{"compound": "Y2Fe14Co3", "space_group": "No. 166", "method": "r2SCAN meta-GGA", "density ρ [g/cc]": 7.30, "ΔE vs. competing phases [meV atom⁻¹]": 27, "cohesive energy per atom [eV atom⁻¹]": 4.68, "Fermi-level density of states [per eV per atom]": 0.47}
{"compound": "Fe2Rh3Si", "space_group": "P-3m1", "method": "r2SCAN meta-GGA", "density ρ [g/cc]": 9.51, "ΔE vs. competing phases [meV atom⁻¹]": 45, "cohesive energy per atom [eV atom⁻¹]": 5.50, "Fermi-level density of states [per eV per atom]": 0.71}
{"compound": "ordered BaTe0.2S0.8", "space_group": "No. 194", "method": "r²SCAN+rVV10", "density ρ [g/cc]": 4.51, "ΔE vs. competing phases [meV atom⁻¹]": 30, "cohesive energy per atom [eV atom⁻¹]": 4.93}
{"compound": "Ti2O3", "space_group": "No. 71", "method": "r2SCAN meta-GGA", "density ρ [g/cc]": 4.53, "ΔE vs. competing phases [meV atom⁻¹]": -21, "experiment": "Ti2O3 (corundum, R-3c): density = 4486 kg/m³, or 4.486 g/cm³ (calculated density)"}
{"compound": "Co2O(AsO4)", "space_group": "No. 15", "method": "r2SCAN meta-GGA", "density ρ [g/cc]": 4.92, "ΔE vs. competing phases [meV atom⁻¹]": 73, "cohesive energy per atom [eV atom⁻¹]": 4.58}
{"compound": "TlAgHgTe2", "space_group": "No. 62", "method": "r²SCAN+rVV10", "density ρ [g/cc]": 8.60, "ΔE vs. competing phases [meV atom⁻¹]": 12, "cohesive energy per atom [eV atom⁻¹]": 2.46}
{"compound": "SrCaMoO5", "space_group": "No. 33", "method": "r2SCAN meta-GGA", "density ρ [g/cc]": 4.85, "ΔE vs. competing phases [meV atom⁻¹]": 61, "cohesive energy per atom [eV atom⁻¹]": 5.79}
{"compound": "ZrTa2O7", "space_group": "No. 62", "method": "r²SCAN+rVV10", "density ρ [g/cc]": 7.66, "ΔE vs. competing phases [meV atom⁻¹]": 29, "cohesive energy per atom [eV atom⁻¹]": 7.56}
{"compound": "InAl2TiO6", "space_group": "No. 2", "method": "r²SCAN+U", "density ρ [g/cc]": 4.51, "ΔE vs. competing phases [meV atom⁻¹]": 30}
{"compound": "Pt2NiIn", "space_group": "No. 123", "method": "r2SCAN meta-GGA", "density ρ [g/cc]": 15.47, "ΔE vs. competing phases [meV atom⁻¹]": 65, "cohesive energy per atom [eV atom⁻¹]": 4.94, "Fermi-level density of states [per eV per atom]": 0.64}
{"compound": "Gd2MnCrO6", "space_group": "No. 14", "method": "r²SCAN+U", "density ρ [g/cc]": 7.54}
{"compound": "Sr2VO4F", "space_group": "No. 12", "method": "r2SCAN meta-GGA", "density ρ [g/cc]": 4.22, "ΔE vs. competing phases [meV atom⁻¹]": 72, "cohesive energy per atom [eV atom⁻¹]": 5.85}
{"compound": "Ti4Mo2Mn7", "space_group": "R-3m", "system": "no spin", "method": "r2SCAN meta-GGA", "density ρ [g/cc]": 7.53, "cohesive energy per atom [eV atom⁻¹]": 4.04, "Fermi-level density of states [per eV per atom]": 1.197}
{"compound": "Zr4MnBi2", "space_group": "No. 140", "method": "r2SCAN meta-GGA", "density ρ [g/cc]": 8.32, "ΔE vs. competing phases [meV atom⁻¹]": -31, "cohesive energy per atom [eV atom⁻¹]": 4.77, "Fermi-level density of states [per eV per atom]": 0.41}
{"compound": "Cu3FeO3", "space_group": "Pca21", "method": "r²SCAN+U", "density ρ [g/cc]": 5.11, "ΔE vs. competing phases [meV atom⁻¹]": 80}
{"compound": "LuScVFe3", "space_group": "No. 36", "method": "r2SCAN meta-GGA", "density ρ [g/cc]": 7.58, "ΔE vs. competing phases [meV atom⁻¹]": 21, "cohesive energy per atom [eV atom⁻¹]": 4.60, "Fermi-level density of states [per eV per atom]": 0.33}